## α-Al2O3 (R-3c), C on Al's site next to Y on Al's site, in its lowest form at each charge
r²SCAN results
remark: not checked against measurements
lowest principal value of the elastic dipole (positive if it expands the crystal) (charge -1, Fermi level at the valence band top): 19.8 eV
middle principal value of the elastic dipole (positive if it expands the crystal) (charge -1, Fermi level at the valence band top): 23.3 eV
highest principal value of the elastic dipole (positive if it expands the crystal) (charge -1, Fermi level at the valence band top): 30.7 eV

## 4H-SiC (P63mc), Si on C's site next to interstitial F, in its lowest form at each charge
HSE results
remark: not checked against measurements
lowest principal value of the elastic dipole (positive if it expands the crystal) (charge +3, Fermi level at the valence band top): -1.0 eV
middle principal value of the elastic dipole (positive if it expands the crystal) (charge +3, Fermi level at the valence band top): 34.6 eV
highest principal value of the elastic dipole (positive if it expands the crystal) (charge +3, Fermi level at the valence band top): 41.6 eV

## HfO2 (Pca21), Sr on Hf's site next to Ta on Hf's site, in its lowest form at each charge
r²SCAN results
remark: not checked against measurements
lowest principal value of the elastic dipole (positive if it expands the crystal) (charge -1, Fermi level at the valence band top): 12.0 eV
middle principal value of the elastic dipole (positive if it expands the crystal) (charge -1, Fermi level at the valence band top): 13.6 eV
highest principal value of the elastic dipole (positive if it expands the crystal) (charge -1, Fermi level at the valence band top): 21.4 eV

## wurtzite AlN (P63mc), Ca on Al's site next to interstitial H, in its lowest form at each charge
HSE results
remark: not checked against measurements
lowest principal value of the elastic dipole (positive if it expands the crystal) (charge 0): 15.4 eV
middle principal value of the elastic dipole (positive if it expands the crystal) (charge 0): 19.9 eV
highest principal value of the elastic dipole (positive if it expands the crystal) (charge 0): 19.9 eV

## low quartz (SiO₂), complex formed by a tin atom occupying a silicon lattice site and interstitial sodium, ground-state configuration in each charge state
r²SCAN results
remark: the supercell may bias an open shell's anisotropy; depends on the cell's size; not checked against measurements
lowest principal value of the elastic dipole (positive if it expands the crystal) (charge 0): 3.2 eV
middle principal value of the elastic dipole (positive if it expands the crystal) (charge 0): 5.4 eV
highest principal value of the elastic dipole (positive if it expands the crystal) (charge 0): 21.7 eV